RPBE gives Co substituting for Rh at the Σ5 (310)[001] symmetric tilt grain boundary in CsCl-type RhAl (one solute atom per 0.84 nm²) (remark: not checked against measurements) a segregation energy from a substitutional site in bulk RhAl (negative if bound) (most stable site) of -0.08 eV.